DFT results

Formula; Space group; System; Theory; Remark; Result
delafossite PdCoO2; R-3m; -; GGA-PBEsol; -; density of states within about 0.2 eV of the Fermi energy 0.172 states/eV per atom
CaPtPb2O6; Cmmm; at 2.5 GPa; r²SCAN+SOC; doubtful; density of states within about 0.2 eV of the Fermi energy 0.142 states/eV per atom
BeZnSnPbSb4; No. 82; -; GGA-PBEsol; -; density of states within about 0.2 eV of the Fermi energy 0.124 states/eV per atom
MoRu2Co; No. 123; in the unit cell of TaRu2Co; PBEsol+SOC; -; "density of states within about 0.2 eV of the Fermi energy 0.936 states/eV per atom; largest local spin magnetic moment μ_spin 0.002 Bohr magnetons"
V2CoC; No. 160; in the unit cell of V2IrC; LDA; -; "density of states within about 0.2 eV of the Fermi energy 0.946 states/eV per atom; average Fermi velocity 2.102 10⁵ m/s; spin polarization P close to the Fermi level -4.20 %; largest local spin magnetic moment μ_spin 0.588 Bohr magnetons"
MgScAgNi; No. 216; -; GGA-PBEsol; -; "density of states within about 0.2 eV of the Fermi energy 0.691 states/eV per atom; average Fermi velocity 5.320 10⁵ m/s; G_VRH 33.96 GPa; Young's modulus E in the Hill approximation 91.04 GPa; single-crystal elastic constant C11 124.7 GPa; single-crystal elastic constant C12 80.08 GPa"
Ta4NbWC3; P3m1; -; GGA-PBEsol; doubtful: the k-mesh, or the interpolation on it, may be too coarse; density of states within about 0.2 eV of the Fermi energy 0.322 states/eV per atom
Zr2CSi; No. 26; -; HSE; -; density of states within about 0.2 eV of the Fermi energy 0.179 states/eV per atom
Y2HfO3; No. 139; -; HSE; -; density of states within about 0.2 eV of the Fermi energy 0.233 states/eV per atom
VTaC; No. 11; in the unit cell of TiTaC; HSE; -; density of states within about 0.2 eV of the Fermi energy 0.269 states/eV per atom
TiCu2Al; Fm-3m; +2% biaxial strain in the (110) plane, other dimensions held; HISS; -; "density of states within about 0.2 eV of the Fermi energy 0.331 states/eV per atom; average Fermi velocity 6.609 10⁵ m/s; E_strained − E_unstrained 11.11 meV/atom; mean in-plane normal stress in the tension-positive convention 6.245 GPa"
SrZn5; No. 191; -; r²SCAN+SOC; doubtful; density of states within about 0.2 eV of the Fermi energy 0.326 states/eV per atom
HfZr3Zn2; P4mm; on the lattice of HfZr3Cu2; AM05; -; density of states within about 0.2 eV of the Fermi energy 0.997 states/eV per atom
Sc3Ru2Cd; P4/mmm; -; r²SCAN; doubtful; density of states within about 0.2 eV of the Fermi energy 0.623 states/eV per atom
Ca5Mg; No. 123; -; MS1; -; density of states within about 0.2 eV of the Fermi energy 0.924 states/eV per atom
TiCuAl4; No. 65; -; MS1; -; density of states within about 0.2 eV of the Fermi energy 0.459 states/eV per atom